Computed values

When NbLa6O12 (R-3, No. 148) is calculated with r²SCAN, the computed band gap Eg is 0.00 eV.
When Ba3As2O8 (R-3m, No. 166) is calculated with HSE06, the computed band gap Eg is 6.28 eV.
When GaNaCl4 (P212121, No. 19) is calculated with r²SCAN, the computed band gap Eg is 5.08 eV.
We ran DD-r2SCANH with spin-orbit coupling on CuYCaSe3 (Cmcm, No. 63) and found that its computed band gap Eg is 2.06 eV.